Calculated properties

Compound	Functional	Remark	Result
Mo(CO)₂(NO)* → Mo(CO)(NO)* + CO* on Mo(111)	harmonic transition-state theory on optB88-vdW//rev-vdW-DF2	the same calculation in rev-vdW-DF2 missed its lab check on barriers; further bonds break past the saddle	log10 of the forward rate constant in s⁻¹ (200 °C) 12.3; log10 of the forward rate constant in s⁻¹ (300 °C) 12.5; log10 of the forward rate constant in s⁻¹ (400 °C) 12.5; log10 of the backward rate constant in s⁻¹ (300 °C, per site at unit coverages) 11.7
H-elimination step cyclo[C(CH₂CH₃)CH₂CH₂CH₂CH]* → cyclo[C(CH₂CH₃)CH₂CH₂CHCH]* + H* on an Ru(101̄1) slab	harmonic transition-state theory on RPBE//rev-vdW-DF2	-	log10 of the forward rate constant in s⁻¹ (200 °C) 10.7; log10 of the forward rate constant in s⁻¹ (300 °C) 11.1; log10 of the forward rate constant in s⁻¹ (400 °C) 11.4; log10 of the backward rate constant in s⁻¹ (300 °C, per site at unit coverages) 5.9; log10 of the reaction probability per collision from the gas (300 °C) -7.4